ferroelectric o-phase (Pca21) Hf0.5Zr0.5O2 (001) layer between two grounded W (110) contacts, 8 cation planes thick, ordered alloy, bcc W strained to fit the film, abrupt single-domain model, polarization counted from cubic fluorite, with Sc in place of all the outermost cations and 1/2 O removed for each outermost cation at its top interface, polarized toward the top interface, at the interface that the polarization points toward by r2SCAN+rVV10 (remark: not checked against measurements; the film became distorted at an interface; the film reconstructed here) => areal density of contacts from the film's O to the electrode's W 8.8 per nm², shortest length of contacts from the film's O to the electrode's W 2.09 Å, mean length of contacts from the film's O to the electrode's W 2.17 Å, areal density of contacts from the film's Sc to the electrode's W 30.3 per nm², shortest length of contacts from the film's Sc to the electrode's W 2.75 Å, mean length of contacts from the film's Sc to the electrode's W 3.39 Å